DFT results

With one-shot HSE06 on r2SCAN+rVV10 orbitals and geometries, we obtain for a freestanding HfO2 membrane with (201) faces and 5 cation layers, derived from the antipolar orthorhombic Pbca polymorph (indices based on a 10.0 × 5.2 × 5.0 Å unit cell, bare surfaces) (remark: not checked against measurements; it may have no barrier to the lower form; only metastable; the k-mesh can miss a band edge) an electron affinity from the bulk band edge for the surface with the higher vacuum level of 1.76 eV and an E_vac − E_CBM(bulk) at the face with the lower vacuum level of 1.42 eV.
With HSE06 on r2SCAN+rVV10 geometries, we obtain for a free-standing (110) slab of tetragonal (P42/nmc) ZrO2 with 6 cation layers (orientation referred to a 3.6 Å × 3.6 Å × 5.2 Å cell, in-plane strain εxx = εyy = -1.5%, uncovered faces) (remark: not checked against measurements; it may have no barrier to the lower form; only metastable; the k-mesh can miss a band edge) a mean electron affinity χ of the two faces, referenced to the bulk conduction band minimum of 3.30 eV.
Calculations on an isolated TiO2(001) slab of 6 cation layers cleaved from bulk anatase (I41/amd) (2×2 cell, with 3 × (O replaced by 2 F) on each face per 57 Å² cell) with one-shot HSE06 on r2SCAN+rVV10 orbitals and geometries (remark: not checked against measurements; one-shot gaps come out too wide in this compound; the k-mesh can miss a band edge) yield a mean electron affinity χ of the two faces, referenced to the bulk conduction band minimum of 5.62 eV.
With one-shot HSE06 on r2SCAN+rVV10 orbitals and geometries, we obtain for a free-standing (110) film of 8 cation layers cut from polar orthorhombic (Pca21) Hf0.5Zr0.5O2 (polar axis c, Hf and Zr in alternate planes, with 1 NH3 taken up on each face per 37 Å² cell) (remark: not checked against measurements; sensitive to the arrangement of H; the k-mesh can miss a band edge) a mean electron affinity χ of the two faces, referenced to the bulk conduction band minimum of 1.12 eV.
Calculations on a theta-Al2O3 (100) slab model (space group C2/m, 6 cation layers, no substrate) (Miller indices referred to a 11.8 × 2.9 × 5.6 Å cell, 2×1 surface cell, 3 H2O adsorbed per 33 Å² cell on each surface) with one-shot HSE06 on r2SCAN+rVV10 orbitals and geometries (remark: not checked against measurements; some molecules are loosely bound and turn easily; sensitive to the arrangement of H; the k-mesh can miss a band edge) yield a mean electron affinity χ of the two faces, referenced to the bulk conduction band minimum of -0.24 eV.
With HSE06 on r2SCAN+rVV10 geometries, we obtain for the 3-cation-layer free-standing (0001) slab of hexagonal wurtzite ZnO (P63mc) (2×2 cell, with 1 × (O²⁻ added on the positive face and O²⁻ taken off on the negative face) per 36 Å² cell) (remark: not checked against measurements; the k-mesh can miss a band edge) a depth of the bulk conduction band minimum below the vacuum level of the positive polar face of 5.01 eV and a bulk-referenced electron affinity (negative polarization face) of 5.12 eV.
With r2SCAN+rVV10, we obtain for the 4-cation-layer free-standing (10-10) slab of hexagonal wurtzite GaN (P63mc) (without adsorbed species) (remark: not checked against measurements; the k-mesh can miss a band edge) a mean electron affinity χ of the two faces, referenced to the bulk conduction band minimum of 3.81 eV.